[HSE06 ΔSCF on r2SCAN+rVV10 geometries] Si0.5Ge0.5(100)-(2×1), with one H on each dimer atom, surface Ge atom (bonded to 2 H and 2 Ge; 0.1 Å above the adsorbate-free surface's top heavy atom) beside reacted H2O2 (split into 2 × OH (on Si)), coverage 0.82 per nm² (remark: one random arrangement of the alloy; a 3p hole stands in for the 3d one; other products may be lower): Ge 3d5/2 XPS binding energy referred to the vacuum level of the surface before adsorption and calibrated to a single measured peak = 34.28 eV, germanium 3d5/2 core-electron binding energy shift (ΔCEBE) from the same level in the substrate = 0.59 eV
[DFT-r2SCAN] (La, Ce)-codoped ZrO2 in the antipolar Pbca structure (6.25% and 3.12% cation substitution, respectively, with compensating vacancies at 1.56% of O sites), stress-free, one quasi-random Zr29La2CeO63 cell (remark: not checked against measurements): energy relative to the polar orthorhombic Pca2_1 phase = -1.9 meV per formula unit
[DFT-r2SCAN] a-InGaZnO (In:Ga:Zn = 1:3:6), Zn atom (bonded to 4 O at 1.91 to 2.02 Å) (the lower in coupling of 2 such), defect-free, quenched sample 1 (remark: such values missed their lab check; a learned potential made the glass): ⁶⁷Zn NMR quadrupolar coupling parameter C_Q = -19.9 MHz, quadrupolar asymmetry parameter ηQ = 0.79
[LAK on r2SCAN geometries] InGaZnO4 (amorphous), O atom (bonded to 2 In and 1 Zn; 3.02 Å from the defect) at interstitial H (charge -1; as a hydroxyl; nearest metals Ga at 2.5 Å, In at 2.6 Å, Zn at 2.8 Å, Zn at 2.9 Å and In at 3.1 Å) (remark: such values missed their lab check; a learned potential made the glass; it may ionize in a larger cell; metals trap two of the electrons, and in HSE06 such forms are almost never as stable as charge +1): ¹⁷O quadrupolar coupling constant C_Q = 3.90 MHz
[DFT-r2SCAN] tetragonal Mo2N in I41/amd, no. 141, vacancy-mediated silicon diffusion, on Mo's site, paired with a vacancy of Mo (remark: this method missed its lab check; the host's order may not be its lowest; the perfect host can distort, which makes this less sure; may not be converged with the cell's size): diffusion activation energy at constant vacancy concentration = 2.23 eV
[ωB97M-V without VV10//ωB97X-D3(BJ)] gaseous Ru(dmpd)2, name: bis(2,4-dimethylpentadienyl)ruthenium: net dipole moment = 1.96 D
[r2SCAN+rVV10] CoCl2(10-14), reaction CoH* + Cl* → Co vacancy + CoHCl(g) at a top Co atom (originally bonded to 5 Cl), 1.49 nm² cell (remark: not checked against measurements; a structure isn't fully relaxed; another spin state is close in energy): ΔE_des of the etch product = 2.73 eV
[rev-vdW-DF2] substitutional Ag at the Al site 2.7 Å below the Al-terminated γ-TiAl(110) surface, indices of the four-atom cell: Ag height above the topmost atoms of the clean surface = -2.77 angstrom, off-centre displacement of the silver atom = 0.03 angstrom, distance between Ag and the closest Al atom = 2.75 angstrom, distance between Ag and the closest Ti atom = 2.87 angstrom, net charge on silver (Bader partitioning) = -1.52 e, Δr_max (host atoms) = 0.06 angstrom
[DFT-r2SCAN] near-interface Si dangling bond with three C neighbours in SiO2 on the polar 4H-SiC surfaces, 0.8 Å into the 4H-SiC from interface 1, the Si face, (0001), of 4H-SiC against SiO2, total charge -1, reaction: Si-H → H in one of that atom's back bonds (remark: one path at one site in one model; the bonds that change differ from those named; the same calculation in HSE06 missed its lab check): energy of the transition state relative to the neutral passivated site alone and an electron at the conduction edge of 4H-SiC = 3.47 eV, energy of the final state relative to the neutral passivated site alone and an electron at the conduction edge of 4H-SiC = 3.15 eV
[HSE06 on r2SCAN geometries] a-InGaZnO (In:Ga:Zn = 2:1:2), Ga atom (bonded to 4 O at 1.83 to 1.85 Å), defect-free, quenched sample 3 (remark: such values missed their lab check; a learned potential made the glass): quadrupole interaction constant C_Q of the ⁷¹Ga nucleus = -11.6 MHz
[r2SCAN+rVV10] clean Ru(0001) surface, inhibitor layer of ethanol (bound by EtOH → C2H5O* + ½ H2), 1.57 nm² cell, 0.6 molecules per nm²: average O-Ru distance in the surface bonds = 2.13 angstrom, mean Bader (QTAIM) charge of a molecule's largest adsorbed fragment = -0.49 e, supercell dipole moment change from the uninhibited surface, positive when the positive end points to the vacuum = 0.41 e Å
[PBEsol on r2SCAN geometries] cubic Al3Sc in Pm-3m, no. 221, Zr replacing Al at the coherent twin interface with (111) twin plane (remark: not checked against measurements): segregation energy at the site closest to the fault plane (negative = bound) = 0.022 eV, ΔE_seg (most favorable site near the fault, negative = segregation favored) = -0.081 eV
[r2SCAN ΔSCF on HSE06 geometries] amorphous HfO2 on amorphous InGa3Zn2O8, mean line of the regular Zn atoms inside the amorphous InGa3Zn2O8 in a stack (remark: one small model of the interface): Zn 2p3/2 binding energy relative to the valence band maximum of amorphous InGa3Zn2O8, calibrated to one measured peak = 1019.80 eV
[RPBE on r2SCAN+rVV10 geometries] short-circuited ZrN(111)/GaN(0001)/ZrN(111) capacitor with a wurtzite film and Zr-terminated electrodes, 8 cation planes thick, rock-salt ZrN strained to fit the film, abrupt single-domain model (remark: the same calculation in HSE06 missed its lab check; carriers spilled into the film in r2SCAN+rVV10, so barriers and fields reflect a pinned band edge, not the interface; in GaN, electron barriers came out too high and hole barriers too low): electron barrier height for polarization directed away from the interface = -0.92 eV, n-type SBH (polarization into the interface) = 0.63 eV, EF − EV at the interface that the polarisation points away from = 2.90 eV, hole barrier height for polarization directed toward the interface = 1.35 eV
[RPBE] Sn at the Σ9 (221)[1-10] symmetric tilt grain boundary in bcc Mo, one solute atom per 0.89 nm² (remark: only its sign in r2SCAN was checked against measurements): effect of solute on work of separation, per solute atom, Rice-Wang (positive = cohesion-enhancing, negative = embrittling), without solute rearrangement to other surface sites = -1.15 eV
[HSE06 on r2SCAN geometries] a-InGaZnO (In:Ga:Zn = 4:2:3), Zn atom (bonded to 4 O; 3.65 Å from the defect) at an O vacancy (charge +2; the missing O was bonded to 2 In, 1 Ga and 1 Zn; nearest metals In at 2.0 Å, Zn at 2.3 Å, Ga at 2.3 Å, In at 2.7 Å and In at 3.4 Å) (remark: such values missed their lab check; a learned potential made the glass; the structure isn't a minimum in HSE06): ⁶⁷Zn NMR quadrupolar coupling parameter C_Q = 30.8 MHz
[DFT-r2SCAN] a-In-Ga-Zn-O (In:Ga:Zn = 5:1:3) containing an O_i defect, at a site where it rests at charge 0 as a peroxide ion, with O bonded to Zn at 1.97 Å, In at 2.35 Å, and O bonded to In at 2.11 Å, In at 2.16 Å (remark: a learned potential made the glass; not checked against measurements, and a related check on crystals missed; a single hole may be bound too weakly; one site in one model): (0/-) charge transition level below the CBM = 0.61 eV, (-/2-) charge transition level below the CBM = 0.40 eV, (0/-) charge transition level above the VBM = 0.36 eV, (-/2-) charge transition level above the VBM = 0.56 eV
[a collision-limit estimate on PBE0-D3(BJ)] gas-phase reaction Ag(iPr-amd) → Ag + iPr-amd, iPr-amd: N,N'-diisopropylacetamidinato (remark: not checked against measurements): log10(k∞,max/s⁻¹) at 200 °C = -3.4, log10(k∞,max/s⁻¹) at 300 °C = 0.1, log10(k∞,max/s⁻¹) at 400 °C = 2.6
[r2SCAN on r2SCAN+rVV10 geometries] M-phase (P21/c) HfO2 (-111) film with 6 layers of metal ions and vacuum on both sides, bare, doped with 2 In for Hf and 1 O vacancy per 44 Å² cell, dopants in the outermost cation layer (remark: not checked against measurements): solution energy (taking up bixbyite In2O3 and giving off monoclinic HfO2) = 0.078 eV per In, ΔE_vac(doped) − ΔE_vac(undoped) with ΔE_vac taken as dopant-side face minus far face = -0.63 eV
[DFT (LDA)] La-doped wurtzite Al0.83Sc0.17N with La on 12.5% of cation sites, stress-free, one quasi-random Al34Sc8La6N48 cell, uniform polarization reversal through the layered hexagonal structure (remark: not checked against measurements): polarisation switching barrier = 150.1 meV per formula unit, energy difference between the reversed and initial states at fixed dopant positions = 4.1 meV per formula unit, ferroelectric polarization Ps along c, half of the total reversal 2P_s = 112.7 μC/cm2
[DFT-PBEsol] Ag_5 cluster on the bare buckled-dimer Ge(100) surface in its p(2×2) cell, lowest form found, unreacted with the surface (remark: the same calculation in r2SCAN+rVV10 missed its lab check; may include a change of the surface itself; an atom lies within the surface): E_detach (one atom to an isolated adatom) = 0.59 eV
[ωB97M-V/C-PCM//B3LYP-D4] aqueous oxidation of the Si-P bond of SiH2(OH)-PH2 (a cluster model of phosphorus-doped silicon) by HO2⁻, 3 further explicit waters, etchant at 1 mol/L, multistep oxidation (remark: this method missed its lab check; the change with temperature is unreliable): log10 of the per-bond transition state theory rate in s⁻¹ at 80 °C in 1 M etchant = 6.0
[r2SCAN + spin-orbit coupling + Boltzmann transport with a constant mean free path] monoclinic Nb2Te3 in C2/m, no. 12, r2SCAN structure, axes b < c < a (remark: the same calculation in r2SCAN missed its lab check; without dispersion, so weakly bound layers or chains may lie too far apart; the mean Hall coefficient's sign depends on the scattering that is assumed; so anisotropic that a polycrystal's value can lie far from the mean): ordinary ⟨RH⟩ (295 K, B → 0, orientation average) = 6.56 ×10⁻¹⁰ m³/C
[LDA on rescaled PBEsol geometries] cubic TiN in Fm-3m, no. 225, (5 -1 1) face, unreconstructed, vicinal to (100), second lowest-energy edge termination in PBEsol at midway chemical potentials, whose least coordinated atom is Ti with 3 neighbours, with 0.5 fewer N atoms per period than the crystal and its terraces would have (remark: not checked against measurements): work function φ = 3.51 eV